{"formula": "B-Ta2O5", "sg": "C2/c", "case": "Bi on Ta's site", "xc": "r²SCAN", "remark": "this charge state isn't settled", "shortest Bi–O separation, defect charge +2 [angstrom]": 2.00, "bismuth displacement from the lattice site in the +2 charge state [angstrom]": 0.27}